Q: What does ωB97X-D3(BJ) give for gaseous AlMe2(NH3)⁺ (singlet, cation of: amminedimethylaluminium)?
A: The Hirshfeld charge on the Al atom is 0.73 e, the Hirshfeld charge on each methyl ligand is -0.08 e and the Hirshfeld charge on the ammine ligand is 0.43 e.

Task: estimate the DFT (r2SCAN) result for an O atom (bonded to 4 Zn; 2.98 Å from the defect) at an O vacancy (charge +2; the missing O was bonded to 4 Zn; nearest metals Zn at 2.1 Å, Zn at 2.3 Å, Zn at 2.3 Å, Zn at 2.4 Å and Zn at 2.9 Å) in gallium zinc oxide (amorphous, 1 Ga per 5 Zn) (remark: such values missed their lab check; a learned potential made the glass).
Answer: quadrupole coupling C_Q of ¹⁷O -1.72 MHz and field-gradient asymmetry η 0.87

Task: estimate the r2SCAN+rVV10 result for the reaction RuO4 → RuO2* + O* + O* (in which further bonds part too) on clean TiN(100) surface (1.16 nm² surface unit cell) (remark: this method missed its lab check on barriers; a higher saddle may lie on the way; other bonds change too).
Answer: transition-state energy (relative to the separated reactants) -6.99 eV

Q: What does r2SCAN+rVV10//rev-vdW-DF2 give for Co(CH3CH(CH3)NC(CH2)NCH(CH3)CH3)(iPr-amd) adsorbed on Si-terminated CoSi2(111) (iPr-amd: N,N'-diisopropylacetamidinate) (remark: the same calculation in rev-vdW-DF2 missed its lab check)?
A: The formation energy (against Co(s), CH4(g), NH3(g) and H2(g)) is 13.37 eV.

Task: estimate the DFT (PBEsol) result for a supported Ru2 cluster on SiO₂(101) in the α-cristobalite phase (NH₂ density 4.9 nm⁻²) (no reaction with the surface) (remark: the same calculation in r2SCAN+rVV10 missed its lab check; the surface is metastable, as it has a lower form).
Answer: energy of the heaped or upright form less the flat-lying form 0.62 eV

Task: estimate the a mean-field microkinetic model on rev-vdW-DF2 (worse than guessing on published processes) result for TaBr₅/SiH₃Cl thermal ALD of TaSi₂ (TaBr₅ dosed first) on Si-terminated TaSi₂(101̄2) (doses: 10 Pa for 2 s then 100 Pa for 10 s, with 5 s purges) (remark: this model missed its lab check; some by-products' volatility is assumed; saturation is unsure, as dense layers rebuild the surface; self-limited growth).
Answer: net Si growth per cycle (200 °C) 0.42 atoms/nm², net Ta growth per cycle (200 °C) 0.21 atoms/nm², net Si growth per cycle (300 °C) 2.9 atoms/nm² and net Ta growth per cycle (300 °C) 1.5 atoms/nm²

Q: What does DFT (r2SCAN) give for a Zn atom (neighbours O at 1.93, 1.95, 2.00 and 2.09 Å; nearest metal Zn at 2.91 Å; 2.7 Å from the defect) at interstitial H (charge 0; as H on metal; nearest metals Zn at 1.6 Å, Zn at 1.7 Å, Ga at 2.6 Å, Zn at 2.7 Å and Zn at 2.9 Å) in gallium zinc oxide (amorphous, 1 Ga per 2 Zn) (remark: a learned potential made the glass; the structure isn't a minimum in HSE06; the isotropic part lacks core polarization; this form is never the stable one in HSE06)?
A: The isotropic ⁶⁷Zn hyperfine coupling is -12.7 MHz, the principal ⁶⁷Zn hyperfine value (smallest in size) is -11.6 MHz, the principal ⁶⁷Zn hyperfine value (middle in size) is -11.7 MHz and the principal ⁶⁷Zn hyperfine value (largest in size) is -14.8 MHz.

Task: estimate the transition-state theory on r2SCAN+rVV10 with PBEsol's prefactor result for a single Ni adatom on a 1-ML pseudomorphic Ni film on Ru(0001) (remark: not checked against measurements; it's partly embedded in the top layer; the added element's arrangement is assumed; the prefactor is assumed, and may be tenfold off).
Answer: rate per path of exchange with a surface atom (25 °C) 3.3e+07 s⁻¹, rate per path of exchange with a surface atom (100 °C) 3.7e+08 s⁻¹, rate per path of exchange with a surface atom (250 °C) 5.9e+09 s⁻¹ and rate per path of exchange with a surface atom (400 °C) 2.8e+10 s⁻¹

Q: What does ωB97M-V//PBE0-D3(BJ) give for the gas-phase reaction B(NEt2)3 + NH3 → B(NH2)(NEt2)2 + HNEt2 (remark: not checked against measurements; the barrier from the reactants' complex may be much higher)?
A: The activation enthalpy at 298 K (one step, from separated reactants) is 119.7 kJ/mol, the Gibbs energy of activation at 298 K and 1 bar (one step, from separated reactants) is 167 kJ/mol, the Gibbs energy of activation at 500 K and 1 bar (one step, from separated reactants) is 198 kJ/mol and the Gibbs energy of activation at 700 K and 1 bar (one step, from separated reactants) is 227 kJ/mol.

Q: What does LAK on r2SCAN geometries give for an O atom (bonded to 3 In and 1 Ga; 2.80 Å from the defect) at an O vacancy (charge +2; the missing O was bonded to 1 In, 1 Ga and 1 Zn; nearest metals Zn at 2.1 Å, In at 2.5 Å, Ga at 3.0 Å, Ga at 3.1 Å and Ga at 3.5 Å) in amorphous phase of InGaZnO₄ (270 K/ps quench) (remark: such values missed their lab check; a learned potential made the glass; the sign means little, as η is near 1)?
A: The quadrupole coupling C_Q of ¹⁷O is 1.63 MHz.

Q: What does r2SCAN+rVV10 give for the reaction SiH2Cl* + H* → SiH2* + HCl(g) (elimination from an adsorbed fragment; the group's Cl leaves with the other site's H, and its Si atom bonds to that site) at two neighbouring atoms of a step's edge (Si-SiH2Cl and Si-H) on otherwise H-covered 4H-SiC(000-1) with bilayer steps (2.62 nm² cell)?
A: The zero-point correction to the activation barrier is -0.13 eV and the zero-point correction to the reaction energy (to the separated products) is -0.10 eV.

Q: What does CCSD(T)//ωB97X-D3(BJ) give for electron-impact cracking of CF₃COOH gas to CF₃⁺ + HOCO + 2e⁻ (parent molecule: trifluoroacetic acid)?
A: The thermochemical threshold energy at 0 K is 12.93 eV.

Task: estimate the optB88-vdW//r2SCAN+rVV10 result for the reaction MoCl5 → MoCl4* + Cl* at a full inhibitor layer of 1-hexene (bound by BuCHCH2 → C6H11* + ½ H2; 3.4 per nm²) on W (110), bare (1.48 nm² surface unit cell) (remark: not checked against measurements; from a constrained structure, not a true saddle; the inhibitors move aside, over an unknown barrier; the top may be a constrained point on the way into the layer).
Answer: transition-state energy (relative to the separated reactants) -1.26 eV and shift of the transition-state energy by the inhibitor (inhibited less uninhibited surface, each at its best site) 4.73 eV

Task: estimate the ωB97M-V without VV10//ωB97X-D3(BJ) result for gaseous Si(CH2tBu)F3 (name: trifluoro(neopentyl)silane) (remark: not checked against measurements).
Answer: mean static electronic polarizability 12.5 Å³

Q: What does r2SCAN-D4//ωB97X-D3(BJ) give for dissociative electron ionisation of an isolated InClI molecule giving neutral InI, Cl⁺ and 2 outgoing electrons (remark: not checked against measurements)?
A: The thermochemical threshold energy at 0 K is 15.24 eV.

Q: What does r2SCAN+rVV10//rev-vdW-DF2 give for the reaction Ir(acac)* → Ir* + acac* on Ir(211) (acac: acetylacetonate) (remark: this method puts whole depositions too far uphill)?
A: The reaction energy (each species adsorbed separately) is -0.11 eV.

Q: What does DFT (r2SCAN) give for Ge on Be's site in wurtzite BeO [P63mc] (neutral)?
A: The distance from Ge to O (the 3 nearest O) is 1.96 Å, the stretching force constant between Ge and O (the 3 nearest O) is 9.8 eV/Å², the distance from Ge to O (the 4th nearest O) is 2.23 Å and the stretching force constant between Ge and O (the 4th nearest O) is 2.6 eV/Å².

Task: estimate the r2SCAN+rVV10//rev-vdW-DF2 result for the reaction MoCp2* → Mo(cyclo[CCHCHCHCH])(Cp)* + H* on Mo/N-terminated β-Mo2N(001) (remark: this method puts whole depositions too far uphill).
Answer: reaction energy (each species adsorbed separately) -0.57 eV

Q: What does r2SCAN+rVV10 give for (benzene)(1,3-cyclohexadiene)ruthenium adsorbed on diamond(100)-(2×1), with one H on each dimer atom (molecularly adsorbed at 0.99 per nm²)?
A: The net Bader charge on the adsorbate is -0.01 e and the vacuum level shift on adsorption is -0.14 eV.

Task: estimate the PBE0-D3(BJ) result for gaseous In(NMe2)(OH)2.
Answer: In-N distance (centre to ligand) 1.988 Å, In-O distance (centre to ligand) 1.986 Å, intrinsic atomic orbital charge on the central In 1.29 e and Bader charge on the central In 1.76 e

Task: estimate the r2SCAN molecular dynamics result for a struck Si lattice atom in cubic elemental silicon (Si) [Fd3̄m] (E_PKA = 15.7 eV, one run, T = 0 K, 144 atoms, CN = 4 (Si), initial velocity along [-1 -0.32 -0.49], 54° off the PKA→bonded neighbor vector, impact parameter b = 0.6 Å to Si 4.5 Å ahead) (remark: from the last frame, without relaxing).
Answer: number of vacant Si sites left 1, number of atoms left out of place (interstitial, shifted or on another element's site) 1, number of atoms that took a like atom's site 0.00 and final distance of the struck atom from its site 4.5 Å

Task: estimate the TASK result for N_O near the a-Al₂O₃/bixbyite In₂O₃(001) interface (2.5 Å away from interface 1, within the bixbyite In₂O₃) (remark: one site in one model; the same calculation in HSE06 missed its lab check).
Answer: transition level above valence band of bixbyite In2O3 (+3/0) 0.75 eV and transition level above valence band of bixbyite In2O3 (0/-1) 1.23 eV

Q: What does DFT-LDA give for wurtzite GaN with In on 16.7% of the cation sites ((0001) film at -1% biaxial strain, one quasi-random Ga40In8N48 cell) (remark: not checked against measurements)?
A: The longitudinal sound speed along c at open circuit is 7.75 km/s.

Task: estimate the r2SCAN+rVV10 result for the etch step HBr(g) → Br (on 3 Cu) + H (on 3 Cu) (HBr breaking its H-Br bond) on uncovered Cu(111) surface (surface unit cell of 0.88 nm²) (remark: the saddle covers only part of the step).
Answer: zero-point correction to the activation barrier (from an intermediate) -0.03 eV and zero-point correction to the transition-state energy (relative to the separated reactants) 0.00 eV

Task: estimate the HSE06 on r2SCAN geometries result for an O atom (neighbours Ga at 1.85 Å (which has 4 O), Ga at 1.85 Å (4 O), In at 2.13 Å (4 O); 2.86 Å from the defect) at an O vacancy (charge +1; the missing O was bonded to 1 In and 2 Ga; nearest metals Ga at 1.8 Å, In at 2.0 Å, Ga at 2.5 Å, Ga at 3.4 Å and Ga at 3.5 Å) in indium gallium oxide (amorphous, 1 In per 5 Ga) (remark: not checked against measurements; a learned potential made the glass).
Answer: isotropic ¹⁷O hyperfine coupling -89.0 MHz, principal ¹⁷O hyperfine value (smallest in size) -78.0 MHz, principal ¹⁷O hyperfine value (middle in size) -78.0 MHz and principal ¹⁷O hyperfine value (largest in size) -112 MHz

Task: estimate the DD-r2SCAN result for S at the N position paired with a vacancy on the N sublattice in w-aluminium nitride (in the lowest-energy configuration along its migration path) (remark: the pair may not be bound; a rival form or path lies close; not checked against measurements).
Answer: lowest principal value of the elastic dipole (positive if it expands the crystal) (charge +2, Fermi level at the valence band top) 9.8 eV, middle principal value of the elastic dipole (positive if it expands the crystal) (charge +2, Fermi level at the valence band top) 10.6 eV and highest principal value of the elastic dipole (positive if it expands the crystal) (charge +2, Fermi level at the valence band top) 24.9 eV

Task: estimate the transition-state theory on r2SCAN+rVV10 result for the reaction [C2H6N]* + MoCl5 → Cl* + [C2H6N]MoCl4* at a full inhibitor layer of (dimethylamino)trimethylsilane (bound by SiMe3(NMe2) → SiC3H9* + C2H6N*; 0.8 per nm²) on bare a-HfO₂ (1.19 nm² slab cell, gas phase at 10 Pa) (remark: not checked against measurements; from a constrained structure, not a true saddle; one patch of a glass that a learned potential made; the true top may be higher; with estimated vibrations).
Answer: Arrhenius activation energy of the reaction from the adsorbed state (400 °C) 1.95 eV, log10 of the prefactor of the reaction from the adsorbed state in s⁻¹ (400 °C) 13.2, log10 of the rate constant of the reaction from the adsorbed state in s⁻¹ (400 °C) -1.4, log10 of the reverse rate constant in s⁻¹ (400 °C) -2.5 and log10 of the reaction probability per collision (400 °C) 0.0

Task: estimate the HSE06 ΔSCF on r2SCAN geometries result for an interstitial H atom in wurtzite zinc(II) oxide (charge +1, atom: O with 1 H at 0.97 Å and 3 Zn at 2.05 Å, 1.0 Å from the defect) (remark: such values missed their lab check; r2SCAN's shift here is over 25% off that measured for like bonds).
Answer: core-level O 1s binding-energy shift (relative to the perfect crystal) 2.50 eV

Q: What does r2SCAN+rVV10 give for the previously adsorbate-free (110) face of InP loaded with 2.0 HCl per square nanometer (surface unit cell of 1.47 nm²) (remark: from a provisional projection)?
A: The mean Cl-In ICOHP (added Cl bonded to 1 In) is -5.29 eV and the mean Cl-In bond order ICOBI (added Cl bonded to 1 In) is 0.79.

Q: What does r2SCAN+rVV10 give for yttrium replacing hafnium paired with a vacancy of oxygen at the 180-degree domain wall on (100) in polar orthorhombic (Pca21) Hf₀.₅Zr₀.₅O₂ (polar layers in register with no change of tetragonal pattern, alternating cation planes normal to c, complex with q = +1 at (0, 0, 0) and (0.25, -0.25, -0.25) referred to the non-polar parent cell, O site in 3-fold coordination, domain boundary area of 51 Å² per complex) (remark: not checked against measurements; the wall slides freely from some places; the fixed cell favours places midway through a step; the wall is held partway through a step, so it depends on the defects' spacing; uncorrected for its images' field, which can attract the wall)?
A: The binding energy to the wall (positive if they attract) is 0.648 eV.

Task: estimate the ωB97M-V//ωB97X-D3(BJ) result for the gas-phase release of a singly charged fluorine cation from C₂F₃I⁺ to form CFICF (parent molecule: trifluoroiodoethylene) (remark: not checked against measurements).
Answer: dissociation energy at 0 K 13.68 eV

Task: estimate the transition-state theory with Eckart tunneling on ωB97M-V//ωB97X-D3(BJ) result for the gas-phase formation of RhH(CO)₂ and CH₂CHCH₂SiH₂SiH₃ from Rh(CH₂CHCH₂)(CO)₂ and Si₂H₆ via ligand exchange (remark: not checked against measurements; a lower saddle may exist).
Answer: log10 of the reaction probability per collision (100 °C, high-pressure limit) -13.4, log10 of the reaction probability per collision (200 °C, high-pressure limit) -11.5, log10 of the reaction probability per collision (300 °C, high-pressure limit) -10.5 and log10 of the reaction probability per collision (400 °C, high-pressure limit) -9.8